{"formula": "bare C54-TiSi₂(001) slab", "case": "reaction MoCp2H2 → MoH2(C5H5)* + C5H5* (MoCp2H2 = bis(cyclopentadienyl)dihydridomolybdenum), in-plane cell area 1.57 nm²", "xc": "r2SCAN+rVV10", "remark": "this method missed its lab check on barriers; a higher saddle may lie on the way; other bonds change too; the adsorbed molecule has a nearly broken bond; the slab has a lower form", "activation barrier (from the adsorbed state) [eV]": 1.20}
{"formula": "amorphous 4:1:1 indium-gallium-zinc oxide", "case": "In atom (bonded to 5 O at 2.09 to 2.20 Å), melt-quench model no. 4, without defects", "xc": "r2SCAN meta-GGA", "remark": "such values missed their lab check, which had only other elements; a learned potential made the glass", "quadrupole coupling C_Q of ¹¹⁵In [MHz]": 310, "field-gradient asymmetry η": 0.40}
{"formula": "α-quartz SiO2", "sg": "P3221", "case": "P on Si's site next to interstitial H, charge 0, C1 symmetry", "xc": "PBEsol at r2SCAN's lattice", "bond length P-H (at the defect) [Å]": 1.418}
{"formula": "amorphous InGaZnO4 with 6.9 OH per nm²", "case": "reaction O-SiHCl2* + H2O → O-SiHCl(OH)* + HCl (co-reactant's ligand exchange; following O-H* + SiHCl3 → O-SiHCl2* + HCl; the grafted Si is bonded to one O of the surface), 1.16 nm² cell", "xc": "HSE06-D3(BJ)//r2SCAN+rVV10", "remark": "not checked against measurements; one patch of a glass that a learned potential made", "adsorption energy before reaction (negative if bound) [eV]": -0.78, "reaction energy (from the separated reactants to the separated products) [eV]": -0.09, "reaction energy (from the separated reactants to the separated products, at the best site found) [eV]": -0.30, "reaction energy (from the separated reactants to the adsorbed products, before desorption) [eV]": -0.14, "desorption energy of the gaseous product [eV]": 0.05}
{"formula": "wurtzite-structure ZnO with 16.7% of its cation sites occupied by Mg", "case": "(0001) film, +3% biaxial strain, one Zn₄₀Mg₈O₄₈ SQS", "xc": "r2SCAN+rVV10", "remark": "this method missed its lab check", "optical permittivity perpendicular to c": 4.03, "optical permittivity along c": 4.04}
{"formula": "Ga–Sc co-doped polar o-phase Hf₀.₅Zr₀.₅O₂ (Pca2_1) with Ga on 6.25% and Sc on 6.25% of cation sites, compensated by vacancies on 3.12% of O sites", "case": "no applied stress, Hf₁₄Zr₁₄Ga₂Sc₂O₆₂ quasirandom supercell (one configuration), homogeneous reversal via polar-spacer layer interchange", "xc": "GGA-PBEsol", "remark": "not checked against measurements; a more distorted form of the stress-free polar phase is lower", "switching barrier [meV per formula unit]": 51.7, "energy of the reversed state relative to the start, with the dopants left in place [meV per formula unit]": 37.6, "spontaneous polarization (half the charge switched along c) [μC/cm²]": 43.2}
{"formula": "amorphous 3:1:2 indium-gallium-zinc oxide", "case": "Ga atom (bonded to 5 O at 1.86 to 2.05 Å), melt-quench model no. 5, without defects", "xc": "LAK on r2SCAN geometries", "remark": "such values missed their lab check; a learned potential made the glass", "quadrupole coupling C_Q of ⁷¹Ga [MHz]": -18.7}
{"formula": "CoCp2 adsorbed on Ru(0001), with a full layer of H in fcc hollows", "case": "coverage 0.99 per nm², intact", "xc": "r2SCAN+rVV10", "remark": "not checked against measurements", "adsorption energy (negative if bound) [eV]": -1.15}
{"formula": "hexagonal SiC", "sg": "#186", "case": "4H, tensile loading ∥ [101̄1], uniaxial stress state", "xc": "GGA-PBEsol", "remark": "not checked against measurements", "engineering tensile strain at the peak stress [%]": 20}
{"formula": "monoclinic HfO₂", "sg": "#14", "case": "arsenic dopant on a hafnium site, q = -1", "xc": "HSE06 hybrid DFT", "distance from As to O (the 5th nearest O) [Å]": 2.57, "stretching force constant between As and O (the 5th nearest O) [eV/Å²]": -1.4, "distance from As to O (the 6th nearest O) [Å]": 2.58, "stretching force constant between As and O (the 6th nearest O) [eV/Å²]": -1.0, "distance from As to O (the 7th nearest O) [Å]": 2.67, "stretching force constant between As and O (the 7th nearest O) [eV/Å²]": -0.9}
{"formula": "gaseous IrCp(CO)(CNMe)⁺", "case": "doublet, cation of: carbonyl(cyclopentadienyl)(methyl isocyanide)iridium", "xc": "ωB97X-D3(BJ)", "Hirshfeld charge on the Ir atom [e]": 0.19, "Hirshfeld charge on the cyclopentadienyl ligand [e]": 0.38, "Hirshfeld charge on the carbonyl ligand [e]": 0.11, "Hirshfeld charge on the methyl isocyanide ligand [e]": 0.33, "Hirshfeld spin population on the Ir atom": 0.55, "Hirshfeld spin population on the cyclopentadienyl ligand": 0.27}
{"formula": "electron-impact ion-pair formation from gas-phase AlF₂Br giving AlF₂⁺ and Br⁻", "xc": "B2GP-PLYP-D3(BJ)//ωB97X-D3(BJ)", "remark": "not checked against measurements", "thermochemical threshold energy at 0 K [eV]": 9.66}
{"formula": "NiAl", "sg": "Pm-3m", "case": "step along [1-10] on the (110) surface, unreconstructed, one layer high, from the vicinal (2 2 -1) surface with terraces 5.7 Å wide, lowest-energy edge termination in PBEsol at midway chemical potentials, whose least coordinated atom is Al with 7 neighbours, with 0.5 more Al atoms per period than the crystal and its terraces would have", "xc": "r2SCAN+rVV10 on rescaled PBEsol geometries", "remark": "such dipoles came out smaller than the few measured ones", "step dipole moment per period (positive if it lowers the work function) [D]": 0.256}
{"formula": "W(CH3C(CH2)(CH3)N)((CH3)3CN)(N(CH3)2)2 adsorbed on W(110)", "xc": "rev-vdW-DF2", "remark": "this method missed its lab check", "formation energy (against W(s), CH4(g), NH3(g) and H2(g)) [eV]": 5.57}
{"formula": "Ir(111) clean surface", "case": "reaction H2O → OH* + H* (dissociative adsorption), in-plane supercell area 1.02 nm²", "xc": "r2SCAN+rVV10", "H-O distance at the transition state (a bond that the reaction breaks) [Å]": 1.48, "lower bound on the transition state's imaginary frequency [cm-1]": 959}
{"formula": "single copper atom adsorbed on a suspended InSe monolayer", "xc": "rev-vdW-DF2", "remark": "the same atoms are lower as another defect; not checked against measurements", "formation energy when neutral (from fcc Cu) [eV]": 2.02}
{"formula": "bare CoSi2(111), ending in a Si-Co-Si trilayer", "case": "surface Si atom (bonded to 3 Co and 3 Si, and to F of the adsorbate; level with the adsorbate-free surface's top heavy atom) beside reacted SF6 (split into F3S (on Co) and 3 × F (on Si)), coverage 0.91 per nm²", "xc": "r2SCAN+rVV10", "remark": "other products may be lower", "shortest bond length Si-Co [Å]": 2.27, "longest bond length Si-Co [Å]": 2.40, "bond length Si-Si [Å]": 2.54, "bond length Si-F (to the adsorbate) [Å]": 1.62}
{"formula": "silicon-rich hydrogenated amorphous silicon nitride (SiN:H) with 13% H (modelled as Si52N56H16)", "case": "one H2O molecule, at one cell's lowest site, centred 2.32 Å from the nearest atom of the undisturbed glass, closest contact H to N 1.83 Å", "xc": "PBE0-D3(BJ) on r2SCAN+rVV10 geometries", "remark": "not checked against measurements; the glass is a bond-switching model; for the intact gas, which may also react with the glass", "solution energy (from the free gas, negative if bound) [eV]": -0.56}
{"formula": "the gas-phase dissociative ionization e⁻ + LuH3 → LuH2⁺ + H + 2 e⁻", "xc": "B2GP-PLYP-D3(BJ)//ωB97X-D3(BJ)", "remark": "not checked against measurements", "thermochemical threshold energy at 0 K [eV]": 9.35}
{"formula": "amorphous 2:1:3 indium-gallium-zinc oxide", "case": "Zn atom (bonded to 4 O; 3.72 Å from the defect) at an O vacancy holding one H (charge +1; as H on metal; the missing O was bonded to 2 In and 2 Zn; nearest metals In at 1.9 Å, Zn at 1.9 Å, In at 2.4 Å, Zn at 2.4 Å and Zn at 3.7 Å)", "xc": "r2SCAN meta-GGA", "remark": "such values missed their lab check; a learned potential made the glass", "quadrupole coupling C_Q of ⁶⁷Zn [MHz]": 20.0, "field-gradient asymmetry η": 0.21}
{"formula": "gas-phase dissociation InMe(dmae)⁻ → InMe + dmae⁻", "case": "dmae: 2-dimethylaminoethoxo", "xc": "ωB97M-V//ωB97X-D3(BJ)", "remark": "not checked against measurements", "dissociation energy at 0 K [eV]": 1.97}
{"formula": "bare Mo(110)", "case": "reaction SiH2(NEt2)2 → C8H21N2Si* + H* (by C-H scission; SiH2(NEt2)2 = bis(diethylamino)silane) at a full inhibitor layer of butanethiol (bound by BuSH → C4H9S* + ½ H2; 5.9 per nm²), less one molecule per cell,, 1.54 nm² cell", "xc": "r2SCAN+rVV10", "remark": "an unconfirmed saddle", "Bader charge of the reacting Mo atom at the transition state [e]": 0.24, "Bader charge of the reacting C atom at the transition state [e]": -0.28, "Bader charge of the reacting H atom at the transition state [e]": -0.20}
{"formula": "Si(111):H with one H per top Si", "case": "etch step (*Si)SiCl3 + Cl2(g) → *SiCl + SiCl4(g) (Cl2 breaking the last Si-Si back bond), 1.15 nm² slab cell", "xc": "RPBE//r2SCAN+rVV10", "remark": "not checked against measurements", "adsorption energy before reaction (negative if bound) [eV]": 0.23, "reaction energy (from the separated reactants to the separated products) [eV]": -3.42, "reaction energy (from the separated reactants to the adsorbed products, before desorption) [eV]": -3.34, "desorption energy of the gaseous product [eV]": -0.08}
{"formula": "surface-bound IrF₃ on IrSi (011) in the b < a < c axis setting, Si-terminated", "xc": "rev-vdW-DF2", "remark": "some starts fell apart, so it may be short-lived", "shortest bond from adsorbate Ir to surface Si [Å]": 2.51, "shortest bond from adsorbate Ir to surface Ir [Å]": 2.74, "shortest bond from adsorbate F to surface Si [Å]": 1.74, "longest Ir-F bond length within the adsorbate [Å]": 2.09}